* N in place of one W atom 1.2 Å below the Si-terminated tetragonal WSi2(112) surface, N relaxes off the site: RPBE on rescaled rev-vdW-DF2 geometries (remark: the same calculation in rev-vdW-DF2 missed its lab check on pure metals) ΔE_sub (N from NH3(g) − 3/2 H2(g), W to W(s)) 2.77 eV, seg. energy (ref. like site at depth 5.1 Å, negative favors this site) -2.06 eV
* the gas-phase dissociative electron attachment e⁻ + CFI2 → CI2⁻ + F: CCSD(T)//ωB97X-D3(BJ) (remark: not checked against measurements) 0 K thermochemical limit for the reaction 1.99 eV